DFT results

Calculations on Si3N4 in P63/m (β-Si3N4 prototype, compression ∥ [0001], all other σij = 0) with RPBE (remark: not checked against measurements; in r2SCAN an instability sets in before the peak) yield an ideal compressive strength σc (first local maximum in true stress) of 228.6 GPa and an engineering compression strain ε_peak corresponding to the peak stress of 25 %.

Calculations on the reaction [C5H7O2]* + HfCp(NMe2)3 → NMe2* + [C5H7O2]Hf(C5H5)(NMe2)2* (HfCp(NMe2)3 = (cyclopentadienyl)tris(dimethylamido)hafnium) at a full inhibitor layer of acetylacetone (enol) (bound by Hacac → C5H7O2* + ½ H2; 2.7 per nm²) on bare Cu(111) (1.48 nm² cell, gas at 10 Pa) with transition-state theory on r²SCAN+rVV10 (remark: not checked against measurements; a product has no bond to the surface, and might desorb; an unconfirmed saddle; with estimated vibrations) yield a log10 of the net rate per site in s⁻¹ at 150 °C, ignoring competing reactions of -10.7, a log10 of the net rate per site in s⁻¹ at 250 °C, ignoring competing reactions of -9.1 and a log10 of the net rate per site in s⁻¹ at 350 °C, ignoring competing reactions of -8.1.

With PBE0-D3(BJ) on r²SCAN+rVV10 geometries, we obtain for one NH3 molecule in amorphous SiO2 with one OH group to six Si (modelled as Si36O75H6) (at one cell's lowest site, centred 2.25 Å from the nearest atom of the undisturbed glass, closest contact N to H 1.60 Å) (remark: not checked against measurements; the glass is a bond-switching model) a dissolution energy (referenced to the free gas, negative if favorable) of -0.83 eV.

With hybrid DFT (HSE06), we obtain for B on Si's site next to interstitial Mn in diamond cubic Si in Fd-3m (charge 0, spin 2, about Cs symmetry, nucleus: B with 4 Si at 2.08 to 2.15 Å and 1 Mn at 2.25 Å, part of the defect, 2.25 Å from the atom with the most spin) (remark: in a test radical the isotropic part was over 25% off the all-electron value) an a_iso(¹¹B) of -5.87 MHz and a dipolar hyperfine coupling T of ¹¹B (A∥ = a_iso + 2T) of 0.98 MHz.

Calculations on bare Mo(100) following sulfur adsorption, 15.2 × 10¹⁴ cm⁻² S added (cell area 0.79 nm²) with r²SCAN+rVV10 (remark: a rebuilt layer, which a real surface needn't reach; r2SCAN+rVV10's magnetism here may be an artefact) yield a broken back-bond count per simulation cell of 10.

With r²SCAN-D4//ωB97X-D3(BJ), we obtain for the gas-phase dissociative ionization e⁻ + AlF3(SMe2) → AlF3 + Me2S⁺ + 2 e⁻ (remark: not checked against measurements) a thermochemical threshold Eth(0 K) of 9.74 eV.

With rev-vdW-DF2, we obtain for N2O adsorbed on Ru(0001) precovered with 1.3 dmpd per nm² (1.59 nm² cell, dmpd: 2,4-dimethylpentadienyl) a smallest bond length between N of the adsorbate and Ru of the surface of 1.99 angstrom, a smallest bond length between O of the adsorbate and Ru of the surface of 2.09 angstrom, a N–N bond length in the adsorbate of 1.38 angstrom and a d_N–O of the adsorbed species of 1.38 angstrom.

With r²SCAN+rVV10//rev-vdW-DF2, we obtain for SiFI3/CoSi(100) with mixed Co/Si termination (remark: the same calculation in rev-vdW-DF2 missed its lab check; the slab's lower magnetic state isn't used) an adsorption energy, with more negative values meaning stronger binding of -3.00 eV and a formation energy (gas-phase reference states: HF, SiH4, HI, H2) of -6.32 eV.

With DFT (LDA), we obtain for HfO2 in the tetragonal P42/nmc structure with Mg replacing 3.12% of the cations, charge-balanced by vacancies on 1.56% of the O sites (σ = 0, single SQS configuration, Hf31MgO63) (remark: the same calculation in r2SCAN+rVV10 missed its lab check) an energy difference from the polar Pca2_1 phase, E − E(Pca2_1) of 49.1 meV per formula unit.

Calculations on the gas-phase dissociative electron attachment e⁻ + MoO2Br2 → MoO2Br + Br⁻ with PBE0-D3(BJ)//ωB97X-D3(BJ) (remark: not checked against measurements) yield a thermochemical threshold Eth(0 K) of 0.35 eV.

With r²SCAN+rVV10, we obtain for a single Mo adatom on chlorinated monoclinic HfO2(-111), with 2.3 terminal Cl and 6.9 bridging Cl per nm² (including reactions with the surface) (remark: this method missed its lab check; it reacts with the surface, and a lower structure may well be missing) an E_bind vs. free atom (> 0 if bound) of 1.57 eV.

Calculations on the gas-phase dissociative ionization e⁻ + WCp(CO)2 → W(CO)2⁺ + Cp + 2 e⁻ with r²SCAN-D4//ωB97X-D3(BJ) (remark: not checked against measurements; a ground state's spin is unsure) yield a thermochemical threshold Eth(0 K) of 12.13 eV.

With ωB97M-V//ωB97X-D3(BJ), we obtain for the gas-phase dissociative electron attachment e⁻ + RuCpEt → RuEt + Cp⁻ (remark: not checked against measurements; a species has a lower, rearranged form) a thermochemical threshold Eth(0 K) of 2.44 eV.

Calculations on gaseous NbOF3 (name: trifluorooxoniobium) with r²SCAN-D4//ωB97X-D3(BJ) (remark: not checked against measurements) yield an ionisation energy (vertical) of 12.78 eV, an adiabatic ionization energy (AIE) of 11.93 eV, an electron affinity at the fixed neutral geometry of 0.15 eV, an adiabatic electron affinity (AEA) of 1.03 eV and a VDE of the anion of 1.96 eV.

With PBE0-D3(BJ)/SMD//B3LYP-D4, we obtain for OH⁻-induced Si–N bond scission at the Si(NH2)2-NH unit of the silicon nitride model ring Si(NH2)2NH(SiH2NH)2 in water (3 extra explicit H2O, [etchant] = 1 M, associative pathway) (remark: this method missed its lab check) a ΔG of the reactant complex vs. separated reactants (25 °C) of 28.1 kJ mol⁻¹, a free energy of the Si–O bond-forming transition state TS1 relative to the isolated reactants at 25 °C of 64.6 kJ mol⁻¹, a relative free energy ΔG of the adduct IM1 at 25 °C (separated reactants taken as zero) of 37.9 kJ mol⁻¹, a TS2 free energy referenced to the free reactants (H-transfer step, T = 25 °C) of 47.5 kJ mol⁻¹, a Gibbs energy ΔG of the 2nd intermediate (addition complex) relative to the infinitely separated reactants at 25 °C of 22.2 kJ mol⁻¹ and a relative Gibbs energy of intermediate 3 (adduct, 25 °C, separated reactants = 0) of 64.0 kJ mol⁻¹.

With r²SCAN+rVV10, we obtain for the band of the Hf-Cl stretch of Cl bonded to Hf (one mode per cell) at the reacting site after the step Hf-O-H* + HfCl4 → Hf-O-HfCl3* + HCl (earlier: HfCl4 binds at O-H and loses Cl as HCl, then H2O replaces the grafted group's Cl with OH, releasing HCl (three times)) on α-cristobalite SiO2(101) surface with 4.9 single silanol groups per nm² (simulation cell of 1.6 nm²) (remark: the product may have lower forms) a mean internuclear distance r of the bonds taking part in the stretch of 2.389 angstrom and a k∥ (Cartesian, interatomic, along the bond) of 10.2 eV/Å².